Simulation summary

| crystal | space group | method | volume [Å³ per atom] |
|---|---|---|---|
| Os3Si | Fm-3m | PBEsol | 13.7 |
| C2N2Te | Cmce | r²SCAN+rVV10 | 21.5 |
| V2Se3 | C2/m | rVV10 | 20.2 |
| Sc2BiS | R-3m | HSE06 | 21.7 |